Computed values

Compound, Space group, Case, Theory, γ_surf [J/m^2]
LiMgAgSi, F-43m, (110) surface, r²SCAN+rVV10, 0.8
Ba2ClF7Zn2, #11, (001) facet, r²SCAN, 0.5
yttrium scandium zirconium nitride YSc2Zr2N5, #12, (201) facet, r²SCAN, 1.4
GeI2Sr2, #11, (100) facet, r²SCAN+rVV10, 0.4
yttrium germanide YGe3, #63, (130) facet, r²SCAN+rVV10, 1.1
Ag3Au3Ta2Te8, R3m, (11-20) surface, r²SCAN+rVV10, 0.5
LaGa2AlN4, P3121, (0001) surface, r²SCAN, 1.7
Ga4Nb3O48Sb4Sc4TaTi8, #8, (100) facet, r²SCAN, 1.1